Computed values

When ordered MnS₀.₇₅Se₀.₂₅ in P3m1 (lattice fixed to that of Cd₄S₃Se) is calculated with DFT-PBEsol, the net magnetic moment μ is 2.50 μB per atom.
When Co5GaC2 in Immm (-0.5% biaxial strain in the (001) plane) is calculated with DFT-r2SCAN (remark: doubtful: it relaxed to a cell whose proportions differ from the given one's by over 8%), the net magnetic moment μ is 0.00 μB per atom.